Zr5GeTa2C2 in No. 139
functional: r²SCAN
remark: doubtful: the cell and its end members may not have kept one structure
excess enthalpy over a mechanical mixture of Pm-3m Zr3TaC and Pm-3m Ge3TaC: -69.77 meV atom⁻¹